Calculated properties

[DFT (PBE)] brannerite UTi2O6: largest atomic moment = 1.46 μB, magnetisation = 0.21 T, size of the spin polarisation at Fermi level = 100 %, lead of parallel spins over the best other order = 15 meV per magnetic atom